Task: estimate the HSE06 result for the (100) facet of ordered Mg0.2Hg0.8S0.2Te0.8 (I-4m2) (t_film = 9.1 Å).
Answer: calculated minimum direct band gap 1.273 eV

Task: estimate the vdW-DF3-opt1 result for ordered GaSe0.25S0.75 (C2/m).
Answer: calculated minimum direct band gap 1.294 eV

Q: What does HISS give for ordered Hg0.2Zn0.8S0.6Se0.4 (Imm2)?
A: The calculated minimum direct band gap is 2.423 eV and the directionally averaged hole effective mass (harmonic mean) is 0.393 m_0.

Q: What does HISS give for the (11-20) facet of LiSnBr3 (lithium tin bromide) (R3c) (t_film = 3.6 Å)?
A: The calculated minimum direct band gap is 4.592 eV.

Q: What does r2SCAN give for the (110) facet of BaScAuTe3 (barium scandium gold telluride) (Cmcm) (t_film = 8.3 Å)?
A: The calculated minimum direct band gap is 1.363 eV.

Task: estimate the HSE06 result for the (11-20) surface of TaAlN2 (P3m1) (6.2 Å film).
Answer: calculated minimum direct band gap 1.157 eV

Q: What does HSE06 give for the (11-20) facet of ordered Ba0.5Ca0.5S (P6_3/mmc) (t_film = 6.2 Å)?
A: The calculated minimum direct band gap is 2.677 eV.

Task: estimate the HSE06 result for the (010) facet of Cu2S2SeSi (Imm2) (t_film = 22.0 Å).
Answer: calculated minimum direct band gap 1.429 eV